Calculated properties

[LDA] Pt-Hg compound Pt3Hg (Pm-3m), biaxial ε_∥ = +1.6%, (111) plane: average DOS within approximately ±0.2 eV of the Fermi level = 0.921 states/eV per atom, ⟨v_F⟩ = 4.067 10⁵ m/s, strain energy E_s = 4.208 meV atom⁻¹, mean in-plane stress (negative in compression) = 2.977 GPa
[PBE] ordered SnS0.5Se0.25Te0.25 (Pmm2) (remark: doubtful: the gap is so narrow that the bands may be inverted): electron effective mass = 0.10 mₑ
[PBEsol] ScNi6AsP3 (P-6m2), -2.4% uniaxial strain along [0001]: calculated E_gap = 0.00 eV
[rev-vdW-DF2] WReSe4 (tungsten rhenium selenide) (P-6m2): a-axis length = 3.296 Å, unit-cell edge length c = 12.97 Å, ρ = 9.334 g/cm³, average nearest-neighbor distance = 2.540 Å
[PBE+D3(BJ)] PbI2, sheet, -1% biaxial strain in its plane (remark: without LO-TO splitting): highest Γ-point phonon frequency = 129 1/cm
[PBEsol] ZrWMo2N4 (P-3m1): average DOS within approximately ±0.2 eV of the Fermi level = 0.385 states/eV per atom
[r2SCAN+rVV10] Ti3IrSi4 (titanium iridium silicide) (Pm): average DOS within approximately ±0.2 eV of the Fermi level = 0.482 states/eV per atom
[PBEsol] CuZnCr4O8 (copper zinc chromium oxide) (I-4m2), +3.6% biaxial (100) strain at constant perpendicular cell length (remark: doubtful): mean in-plane stress (negative in compression) = 12.95 GPa